Computed values

When a rhenium dopant on a palladium site in L12 FePd3 (1 out of 24) is calculated with r2SCAN (remark: doubtful: it includes the strain energy of another functional's geometry), the substitutional energy is 1.38 eV.
We ran vdW-DF2 on an iodine dopant on a tellurium site (3-fold site) in RuFeTe4 (space group P2/m) (1 out of 16) and found that its substitutional energy is 0.39 eV.
We ran r2SCAN+SOC on Ga substituting for Si in Ti2RhSi2 (space group P4/mbm) (1 in 12) (remark: doubtful: it includes the strain energy of another functional's geometry) and found that its substitutional energy is 0.80 eV.
We ran r2SCAN+rVV10 on Cr substituting for Si in SiS2 (space group P21/c) (1 in 12) (remark: doubtful: it includes the strain energy of another functional's geometry) and found that its substitutional energy is 1.00 eV.
We ran HSE06 on a germanium dopant on a gallium site (site 6 of 7) in Ga7AlP2As6 (space group R3m) (1 out of 21) (remark: doubtful: it includes the strain energy of another functional's geometry) and found that its substitutional energy is 1.90 eV.
We ran PBEsol on Ti substituting for V in CuMnVO4 (space group Cmcm) (1 in 4) (remark: not the ground state) and found that its substitutional energy is -1.37 eV.
We ran PET-MAD-S 1.6 (machine-learned potential) on a lanthanum dopant on an yttrium site (5-fold site) in Y5Co2Si (space group Fmmm) (1 out of 20) and found that its substitutional energy is 0.16 eV.
When a nitrogen dopant on a sulfur site (site 6 of 7) in MgZn7S7Se (space group P3m1) (1 out of 21) is calculated with PET-OMat-S (machine-learned potential), the substitutional energy is 2.80 eV.
When Ga substituting for In in Ba2InSbO6 (space group Fm-3m) (1 in 4) is calculated with r2SCAN, the substitutional energy is 0.10 eV.
We ran LDA on a tantalum dopant on a titanium site (site 2 of 2) in CaTi3Bi4 (space group Fmmm) (1 out of 12) (remark: doubtful: it includes the strain energy of another functional's geometry) and found that its substitutional energy is 1.10 eV.
We ran r2SCAN+D3(BJ) on Te substituting for Se (site 2 of 7) in Hf2Zr2SSe7 (space group P3m1) (1 in 28) and found that its substitutional energy is 0.83 eV.
When a cadmium dopant on a zinc site (next to 4 Se) in Hg4Zn2Se3Te3 (space group P3m1) (1 out of 6) is calculated with BLYP (remark: doubtful: it includes the strain energy of another functional's geometry), the substitutional energy is -0.17 eV.
We ran r2SCAN on Te substituting for P in MgP2H10O10 (space group P-1) (1 in 4) (remark: doubtful: it includes the strain energy of another functional's geometry) and found that its substitutional energy is 5.57 eV.
When a hafnium dopant on a cadmium site in CdTe (1 out of 16) is calculated with TM (remark: doubtful: it includes the strain energy of another functional's geometry), the substitutional energy is 1.73 eV.
When a sodium dopant on a zinc site in LiNbO3-type ZnGeO3 (space group R3c) (1 out of 8) is calculated with r2SCAN+D3(BJ), the substitutional energy is 1.62 eV.
When a palladium dopant on a rhodium site in PuRh2 (space group Fd-3m) (1 out of 16) is calculated with PET-OMat-S (machine-learned potential), the substitutional energy is -0.13 eV.